Computed values

NiMn2O8 (P-3), at 300 K; r2SCAN+U+rVV10; frequency at 50% cumulative lattice thermal conductivity: 55 cm-1; frequency at 90% cumulative lattice thermal conductivity: 158 cm-1
ordered GeSe0.5S0.5 (R3m, no. 160), mobile electrons; HSE06+SOC; S (900 K, doping 1e+18 cm⁻³): -197 μV/K; S (900 K, doping 1e+19 cm⁻³): -429 μV/K; S (900 K, doping 1e+20 cm⁻³): -271 μV/K; S (900 K, doping 1e+21 cm⁻³): -104 μV/K
potassium lead sulfate (K2Pb(SO4)2) (R-3m, no. 166), mobile electrons; HSE06+SOC; peak relaxation-time-normalized power factor at 300 K: 11 ×10¹⁰ W/(m K² s); peak relaxation-time-normalized power factor at 600 K: 12 ×10¹⁰ W/(m K² s); peak relaxation-time-normalized power factor at 900 K: 10 ×10¹⁰ W/(m K² s)
gamma-silver sulfide iodide; r2SCAN; position of the strongest infrared absorption band: 249 cm-1; band strength A of the most intense IR absorption: 218 km/mol; ΣI_IR: 516 km/mol; highest longitudinal-optic (LO) polar mode frequency: 262 cm-1